DFT results

Compound; Space group; Method; Formation energy [eV/atom]
MgFe2O6; P-31m; DFT (r2SCAN); -1.62